We ran r2SCAN+rVV10 on a substitutional barium impurity at the potassium site in Rb₂KNbO₄ in I-42m (sublattice concentration 1/4) (remark: doubtful) and found that its net spin magnetisation per cell is 0.185 μB and its largest on-site spin moment is 0.014 μB. When a substitutional boron impurity at the tellurium site in β-tellurium(VI) oxide (sublattice concentration 1/8) is calculated with GGA-PBEsol, the net spin magnetisation per cell is 1 μB and the largest on-site spin moment is 0.328 μB.